First-principles data

monoclinic copper germanium telluride (space group No. 8) was studied in r²SCAN, where its compression modulus equals 55 GPa. Within r²SCAN, orthorhombic CdGeAsP (space group No. 24) is found to have a ρ_calc of 5.067 g/cc, a mean distance to the closest neighbouring atom of 2.429 Å, a lattice parameter along the a axis of 5.826 Å, a b-axis length of 5.907 Å, a lattice constant c of 11.08 Å and an avg. distance from P to its 4 NNs of 2.466 Å. Te substituting for Br in Cs2LiIrBr6 (space group P-3m1) (1 in 18) was studied in LDA (remark: doubtful: it includes the strain energy of another functional's geometry), where its energy of substitution equals 2.51 eV. A neutral vacant Se site (site 3 of 6) in trigonal NbMo3Se6Te2 (space group No. 156) (36-site supercell, all Δμ = 0 relative to the elemental phases) was studied in rVV10, where its energy of formation equals 2.87 eV. Within r2SCAN+SOC, a neutral native Li interstitial in trigonal CsLiHgF6 (space group No. 149) (cell size N_atoms = 27) (remark: doubtful: the cells may differ in a second way, such as a distortion that only some of them made, so their differences needn't come from the stated change) is found to have a density of electronic states g(E) within roughly 0.4 eV on either side of the Fermi level of 0.415 states/eV per atom. Within HSE, a (100)-oriented surface of tetragonal CaNi2Ga2 (space group No. 129) (6.2 Å thick film) is found to have a work function φ of 3.79 eV. A neutral In vacancy in Ti2InN (space group R3m) (28-atom cell) was studied in r²SCAN, where its average outward displacement of the defect's nearest neighbors equals -0.038 Å and its largest displacement of a host atom equals 0.112 Å. A (100)-oriented surface of monoclinic Ag4Al3 (space group No. 12) (11.0 Å thick film) was studied in HSE12s, where its work function φ equals 4.42 eV. Within OFR2, Ag replacing Ru in tetragonal YRu2Ga2C (space group No. 123) (substitution level 1/8) is found to have a density of electronic states g(E) within roughly 0.4 eV on either side of the Fermi level of 0.473 states/eV per atom. A (010)-oriented surface of orthorhombic Pt3Sb2 (space group No. 72) (11.0 Å thick film) was studied in r²SCAN, where its density of electronic states g(E) within roughly 0.2 eV on either side of the Fermi level equals 0.430 states/eV per atom. Within r²SCAN, P replacing Ni in rhombohedral LaNiO3 (space group No. 167) (substitution level 1/8) is found to have a density of electronic states g(E) within roughly 0.4 eV on either side of the Fermi level of 0.063 states/eV per atom, a spin polarisation of the electronic states near the Fermi level of 90.56 %, a total magnetization of the cell of 9 Bohr magnetons and a largest local spin magnetic moment μ_spin of 1.305 Bohr magnetons. Within r²SCAN, a (100)-oriented surface of tetragonal NpNi2Ge2 (space group No. 139) (8.0 Å thick film) (remark: not the ground state) is found to have a work function φ of 4.10 eV. A (11-20)-oriented surface of trigonal ordered Sr0.5Ca0.5Si2 (space group No. 164) (5.9 Å thick film) was studied in HSEsol, where its computed bandgap energy equals 0.00 eV. Within HSE, the (100) surface of MgPtGa3 (space group I4mm) (3.8 Å film) is found to have a density of electronic states g(E) within roughly 0.2 eV on either side of the Fermi level of 0.367 states/eV per atom. Within r²SCAN, a neutral vacant P site (next to 4 B) in monoclinic AlB2P2As (space group No. 4) (48-site supercell, all Δμ = 0 relative to the elemental phases) is found to have an energy of formation of 4.76 eV. Within MS1, monoclinic B3PAsSb (space group No. 8) is found to have a mh* (harmonic average over directions) of 0.271 m_0.